At the r²SCAN level, a Zn atom (bonded to 4 O; 3.94 Å from the defect) at an O vacancy holding one H (charge -1; as H on metal; the missing O was bonded to 3 In and 1 Zn; nearest metals Zn at 1.8 Å, In at 1.8 Å, In at 2.2 Å, Zn at 2.9 Å and In at 3.2 Å) in amorphous In-Zn oxide (In:Zn = 2:1) (remark: not checked against measurements; a learned potential made the glass; it may ionize in a larger cell; metals trap two of the electrons, and in HSE06 such forms are almost never as stable as charge +1; without the cell's charged background, about 0.2 eV higher per unit of positive charge; with the core hole its sign may differ) shows an initial-state ΔBE(Zn 1s) vs. the Zn mean in the defect-free film of 0.40 eV and a defect-induced initial-state shift in the Zn 1s binding energy of the same atom of 0.07 eV.

According to r²SCAN, a Zn atom (bonded to 4 O; 2.47 Å from the defect) at interstitial H (charge -1; as a hydroxyl; nearest metals Zn at 2.5 Å, In at 2.5 Å, Zn at 2.6 Å, Zn at 2.6 Å and In at 2.7 Å) in amorphous In-Ga-Zn oxide (In:Ga:Zn = 1:1:4) (remark: not checked against measurements; a learned potential made the glass; it may ionize in a larger cell; metals trap two of the electrons, and in HSE06 such forms are almost never as stable as charge +1; includes a lasting rearrangement of the glass; without the cell's charged background, about 0.2 eV higher per unit of positive charge; with the core hole its sign may differ) has an initial-state ΔBE(Zn 1s) vs. the Zn mean in the defect-free film of 0.58 eV and a defect-induced initial-state shift in the Zn 1s binding energy of the same atom of 0.23 eV.

At the r²SCAN level, a Zn atom (bonded to 5 O; to 4 O without the defect; 2.54 Å from the defect) at interstitial H (charge +1; as a hydroxyl; nearest metals Zn at 2.3 Å, Zn at 2.3 Å, Zn at 2.5 Å, In at 2.6 Å and Ga at 2.9 Å) in amorphous InGaZnO4 (remark: not checked against measurements; a learned potential made the glass; without the cell's charged background, about 0.2 eV higher per unit of positive charge; with the core hole its sign may differ) shows an initial-state ΔBE(Zn 1s) vs. the Zn mean in the defect-free film of -0.24 eV and a defect-induced initial-state shift in the Zn 1s binding energy of the same atom of 0.14 eV.

At the r²SCAN level, a Zn atom (bonded to 4 O; 2.78 Å from the defect) at an O vacancy (charge +2; the missing O was bonded to 2 Ga and 2 Zn; nearest metals Ga at 2.1 Å, Zn at 2.4 Å, Zn at 2.8 Å, Ga at 3.0 Å and Zn at 3.4 Å) in gallium zinc oxide (amorphous, 1 Ga per 2 Zn) (remark: not checked against measurements; a learned potential made the glass; includes a lasting rearrangement of the glass; without the cell's charged background, about 0.2 eV higher per unit of positive charge; with the core hole its sign may differ) shows an initial-state ΔBE(Zn 1s) vs. the Zn mean in the defect-free film of 0.11 eV and a defect-induced initial-state shift in the Zn 1s binding energy of the same atom of -0.03 eV.

At the r²SCAN level, a Zn atom (bonded to 5 O; 3.87 Å from the defect) at interstitial H (charge -1; as a hydroxyl; nearest metals Zn at 2.4 Å, Zn at 2.4 Å, Zn at 2.6 Å, Zn at 2.6 Å and Zn at 3.3 Å) in gallium zinc oxide (amorphous, 1 Ga per 5 Zn) (remark: not checked against measurements; a learned potential made the glass; it may ionize in a larger cell; metals trap two of the electrons, and in HSE06 such forms are almost never as stable as charge +1; includes a lasting rearrangement of the glass; without the cell's charged background, about 0.2 eV higher per unit of positive charge; with the core hole its sign may differ) shows an initial-state ΔBE(Zn 1s) vs. the Zn mean in the defect-free film of 0.25 eV and a defect-induced initial-state shift in the Zn 1s binding energy of the same atom of -0.14 eV.

According to r²SCAN, a Zn atom (bonded to 4 O; 3.85 Å from the defect) at an O vacancy holding two H (charge 0; as two H on metals; the missing O was bonded to 2 In and 2 Zn; nearest metals Zn at 2.1 Å, Zn at 2.2 Å, In at 2.2 Å, In at 2.5 Å and Zn at 3.5 Å) in amorphous multicomponent oxide with In, Ga and Zn cations in a mole ratio of 1:1:2 (remark: not checked against measurements; a learned potential made the glass; with the core hole its sign may differ) has an initial-state ΔBE(Zn 1s) vs. the Zn mean in the defect-free film of -0.55 eV and a defect-induced initial-state shift in the Zn 1s binding energy of the same atom of -0.10 eV.

At the r²SCAN level, a Zn atom (bonded to 4 O; 3.45 Å from the defect) at interstitial H (charge -1; as H on metal; nearest metals Zn at 1.6 Å, Zn at 1.9 Å, Zn at 2.4 Å, Zn at 2.4 Å and Zn at 2.9 Å) in indium zinc oxide (amorphous, 1 In per 5 Zn) (remark: not checked against measurements; a learned potential made the glass; usually not the lowest form at this charge; without the cell's charged background, about 0.2 eV higher per unit of positive charge; with the core hole its sign may differ) shows an initial-state ΔBE(Zn 1s) vs. the Zn mean in the defect-free film of 0.24 eV and a defect-induced initial-state shift in the Zn 1s binding energy of the same atom of -0.09 eV.

At the r²SCAN level, a Zn atom (bonded to 4 O; 3.56 Å from the defect) at an O vacancy holding two H (charge 0; as two H on metals; the missing O was bonded to 2 Ga and 1 Zn; nearest metals Ga at 1.9 Å, Ga at 2.0 Å, Zn at 2.2 Å, Ga at 3.1 Å and Ga at 3.2 Å) in amorphous multicomponent oxide with In, Ga and Zn cations in a mole ratio of 1:3:2 (remark: not checked against measurements; a learned potential made the glass; with the core hole its sign may differ) shows an initial-state ΔBE(Zn 1s) vs. the Zn mean in the defect-free film of 0.17 eV and a defect-induced initial-state shift in the Zn 1s binding energy of the same atom of -0.18 eV.

At the r²SCAN level, a Zn atom (bonded to 5 O; to 4 O without the defect; 2.40 Å from the defect) at interstitial H (charge +1; as a hydroxyl; nearest metals Zn at 2.4 Å, In at 2.5 Å, In at 2.7 Å, Ga at 3.0 Å and In at 3.0 Å) in amorphous multicomponent oxide with In, Ga and Zn cations in a mole ratio of 3:1:2 (remark: not checked against measurements; a learned potential made the glass; without the cell's charged background, about 0.2 eV higher per unit of positive charge; with the core hole its sign may differ) shows an initial-state ΔBE(Zn 1s) vs. the Zn mean in the defect-free film of -0.20 eV and a defect-induced initial-state shift in the Zn 1s binding energy of the same atom of 0.13 eV.

According to r²SCAN, a Zn atom (bonded to 4 O; 2.77 Å from the defect) at an O vacancy holding two H (charge +2; as one H on metal and a hydroxyl; the missing O was bonded to 3 In; nearest metals In at 2.1 Å, In at 2.5 Å, Zn at 2.8 Å, In at 2.9 Å and Zn at 3.4 Å) in amorphous multicomponent oxide with In, Ga and Zn cations in a mole ratio of 4:2:3 (remark: not checked against measurements; a learned potential made the glass; without the cell's charged background, about 0.2 eV higher per unit of positive charge; with the core hole its sign may differ) has an initial-state ΔBE(Zn 1s) vs. the Zn mean in the defect-free film of 0.34 eV and a defect-induced initial-state shift in the Zn 1s binding energy of the same atom of 0.08 eV.

At the r²SCAN level, a Zn atom (bonded to 4 O; 3.78 Å from the defect) at an O vacancy (charge 0; the missing O was bonded to 2 In and 2 Zn; nearest metals Zn at 1.7 Å, In at 1.8 Å, In at 2.1 Å, Zn at 2.9 Å and Zn at 3.5 Å) in indium zinc oxide (amorphous, 1 In per 2 Zn) (remark: not checked against measurements; a learned potential made the glass; it may ionize in a larger cell; with the core hole its sign may differ) shows an initial-state ΔBE(Zn 1s) vs. the Zn mean in the defect-free film of -0.04 eV and a defect-induced initial-state shift in the Zn 1s binding energy of the same atom of -0.08 eV.

According to r²SCAN, a Zn atom (neighbours O at 1.91, 1.99, 1.99 and 2.01 Å; nearest metal Zn at 2.83 Å; 3.65 Å from the defect) at interstitial H (charge +1; as a hydroxyl; nearest metals Zn at 2.5 Å, Zn at 2.5 Å, Zn at 2.5 Å, In at 2.6 Å and In at 2.7 Å) in amorphous In-Ga-Zn oxide (In:Ga:Zn = 2:1:2) (remark: not checked against measurements; a learned potential made the glass; the structure isn't a minimum in HSE06; without the cell's charged background, about 0.2 eV higher per unit of positive charge; with the core hole its sign may differ) has an initial-state ΔBE(Zn 1s) vs. the Zn mean in the defect-free film of 0.00 eV and a defect-induced initial-state shift in the Zn 1s binding energy of the same atom of 0.17 eV.